CrPt (P6_3/mmc, No. 194) by r²SCAN => density 13.95 g cm⁻³, energy above the convex hull of competing phases 227 meV atom⁻¹, cohesive energy per atom 4.83 eV atom⁻¹, total density of states (TDOS) at E_F 0.45 per eV per atom
Li2ZrAs2 (P-3m1, No. 164) by r²SCAN => density 4.54 g cm⁻³, energy above the convex hull of competing phases -45 meV atom⁻¹, cohesive energy per atom 3.95 eV atom⁻¹, total density of states (TDOS) at E_F 0.05 per eV per atom
RbFeO2 (R-3c, No. 167) by r2SCAN+U => density 4.22 g cm⁻³, energy above the convex hull of competing phases 6 meV atom⁻¹
Sc3SiC (P4/mbm, No. 127) by GGA-PBE => density 3.35 g cm⁻³, cohesive energy per atom 5.65 eV atom⁻¹, total density of states (TDOS) at E_F 0.52 per eV per atom